Simulation summary

DFT (PBEsol) gives Cs4SnGeI12 (R-3m) a cell volume per atom of 41.6 Å^3/atom.